According to DFT-PBE, cubic calcium titanium tin oxide Ca2TiSnO6 (Fm-3m, #225) (remark: doubtful) has a m_e* of 2.10 mₑ. According to DFT-PBEsol, 21R-SiC has a m_e* of 0.51 mₑ. Experimentally, SiC (phase not stated) has an electron mass of 0.6 m_e. According to DFT-r2SCAN, double perovskite Sr2MgWO6 (I4/m, #87) has a m_e* of 1.20 mₑ. According to DFT-PBE, Hf3TiO8 (Immm) (+1.5% biaxial strain in the (001) plane) (remark: doubtful) has a m_e* of 1.49 mₑ. At the GFN1-xTB (tight binding) level, gamma-Si3N4 (Fd-3m) (+1.6% biaxial strain in the (110) plane) shows a m_e* of 1.00 mₑ. In the lab, Si3N4 (amorphous) shows an electron mass of 0.5 m_e (film, approximate value). At the DFT-PBEsol level, monoclinic ordered LiGa0.5Al0.5O2 (C2/m, #12) (under biaxial strain of +3% in the (010) plane) shows a m_e* of 0.44 mₑ. According to DFT-r2SCAN, KLaTi2O6 (Fm-3m) has a m_e* of 0.60 mₑ. According to DFT-PBEsol, NASICON-type RbSn2P3O12 has a m_e* of 0.53 mₑ. According to rev-vdW-DF2, WMoTe4 (P-6m2) (+4.5% biaxial strain in the (0001) plane) (remark: doubtful: the gap is so narrow that the bands may be inverted) has a m_e* of 0.69 mₑ. At the DFT-PBE level, tetragonal intermetallic FeGa3 (P42/mnm, #136) (under biaxial strain of +2% in the (001) plane) (remark: doubtful) shows a m_e* of 1.14 mₑ. According to SCAN, Li2GeS3 (Cc) (+3.38% shear strain between [001] and [010]) (remark: doubtful) has a m_e* of 1.35 mₑ. At the DFT-r2SCAN level, orthorhombic cadmium manganese sulfide Cd3MnS4 (Pmm2, #25) shows a m_e* of 0.21 mₑ. At the DFT-PBE level, zinc-blende AlP (F-43m) (+1.6% biaxial strain in the (111) plane) shows a m_e* of 0.34 mₑ. According to PBE+D3(BJ), trigonal ordered AlAs0.5Sb0.5 (P3m1, #156) has a m_e* of 0.20 mₑ. According to DFT-r2SCAN, orthorhombic molybdenum oxide MoO3 (Pna21, #33) (+2.25% [001]/[010] shear strain) has a m_e* of 0.50 mₑ. At the WC level, GaAlN2 (Pmn21) shows a m_e* of 0.24 mₑ. At the DFT-PBE level, triclinic calcium copper vanadium oxide CaCuV4O12 (P-1, #2) (+1.5% biaxial strain parallel to (001), zero out-of-plane strain) (remark: doubtful) shows a m_e* of 8.42 mₑ. At the DFT-PBEsol level, CaFeSi2O6 (C2/c) (-1% biaxial strain in the (100) plane) (remark: doubtful: the gap is so narrow that the bands may be inverted) shows a m_e* of 4.67 mₑ. According to DFT-PBE, MgZnSe2 (P3m1) has a m_e* of 0.14 mₑ. According to vdW-DF2, monoclinic scandium indium aluminum nitride Sc4InAlN6 (Cm, #8) has a m_e* of 0.50 mₑ. According to PBE+D4, ZB InP (under biaxial strain of +2% in the (001) plane) has a m_e* of 0.04 mₑ. In the lab, unstrained InP (F-43m) shows an electron mass of 0.077 m_e (conductivity). According to DFT-PBEsol, a 2D sheet of Pb3SO6 has a m_e* of 0.58 mₑ. At the DFT-r2SCAN level, orthorhombic GaBO2S (Ima2, #46) (+3.6% [010]/[001] shear strain) shows a m_e* of 0.36 mₑ. According to DFT-r2SCAN, ZnGeTi2O6 (R3) (-3% biaxial strain in the (0001) plane, other dimensions held) (remark: doubtful) has a m_e* of 1.92 mₑ. According to DFT-PBEsol, tetragonal lead strontium hafnium oxide PbSrHf2O6 (P4mm, #99) has a m_e* of 0.49 mₑ. According to GLLB-SC, a 2D sheet of WSSe has a m_e* of 0.30 mₑ. At the DFT-PBEsol level, tetragonal ordered CdS0.4Se0.4Te0.2 (I-4m2, #119) (-4.5% [001] uniaxial strain) shows a m_e* of 0.06 mₑ. According to DFT-PBEsol, cubic Na6Te2O8FCl (Fm-3m, #225) has a m_e* of 0.57 mₑ. At the WC level, a sheet of PbBi2Se4 (+2% uniaxial strain in its plane, at right angles to a shortest lattice vector) shows a m_e* of 0.11 mₑ. According to GLLB-SC, T2-MgAl2C2 has a m_e* of 0.39 mₑ. According to DFT-PBEsol, orthorhombic ordered GeS0.5Se0.5 (Pmn21, #31) (remark: doubtful) has a m_e* of 0.26 mₑ. At the DFT (LDA) level, CdIn2Se2Te2 (C2) shows a m_e* of 0.08 mₑ.